Compound & Symmetry & System & Functional & Typical Sn–Sn nearest-neighbor distance [Å] & Typical nearest-neighbor distance from Sn to Si [Å] & Typical nearest-neighbor distance from Sn to Ni [Å] & Typical Si–Si nearest-neighbor distance [Å] & Typical nearest-neighbor distance from Si to Ni [Å] & Typical Ni–Ni nearest-neighbor distance [Å] \\
\hline
NiSi & Pnma, No. 62 & random distribution of Sn on the Si sublattice, Si-site fraction 12%, overall site fraction 6.2/100 & DFT-PBEsol & 3.21 & 2.83 & 2.45 & 2.67 & 2.28 & 2.59 \\